We ran hybrid DFT (HSE06) on V_O near the interface of m-HfO2 (001) over amorphous SiO2 (at a depth of 0.6 Å in amorphous SiO2 from interface 1, with 1 Hf and 1 Si nearest neighbors) (remark: one site in one model; this method missed its lab check) and found that its transition level above valence band of amorphous SiO2 (0/-1) is 6.08 eV and its transition level below conduction band of amorphous SiO2 (0/-1) is 1.39 eV.
We ran hybrid DFT (HSE06) on interstitial C at the interfaces of SiO2 with both polar surfaces of 4H-SiC (3.3 Å into the amorphous SiO2 from interface 1, the Si face, (0001), of 4H-SiC against SiO2, bonded to 1 O + 1 Si at charge +2, bonded to 1 O + 2 Si at charge -2) (remark: one site in one model; includes a wider rearrangement of the stack; this method missed its lab check) and found that its transition level above valence band of amorphous SiO2 (+1/0) is 2.83 eV, its transition level below conduction band of amorphous SiO2 (+1/0) is 4.64 eV, its transition level above valence band of 4H-SiC (0/-1) is 2.71 eV, its transition level below conduction band of 4H-SiC (0/-1) is 0.43 eV, its transition level above valence band of amorphous SiO2 (0/-1) is 5.01 eV and its transition level below conduction band of amorphous SiO2 (0/-1) is 2.46 eV.
When a Si dangling bond (backed by three Si, a centre of the Pb family) near the interface of interface between SiO2 and Si(111) in model 2 (z = 1.1 Å into Si, with z = 0 at interface 2) is calculated with hybrid DFT (HSE06) (remark: one site in one model; this method failed its lab check), the transition level above valence band of amorphous SiO2 (0/-1) is 4.59 eV and the transition level below conduction band of amorphous SiO2 (0/-1) is 2.88 eV.
When interstitial H near the interface of amorphous SiO2 on amorphous InGaZnO4 (4.0 Å into the amorphous InGaZnO4 from interface 2, bonded to 1 O at charge +1, bonded to 1 Ga at charge -1) is calculated with hybrid DFT (HSE06) (remark: one site in one model; one charge is only metastable; its depth differs with its charge; this method missed its lab check), the transition level above valence band of amorphous SiO2 (+1/-1) is 4.90 eV and the transition level below conduction band of amorphous SiO2 (+1/-1) is 2.58 eV.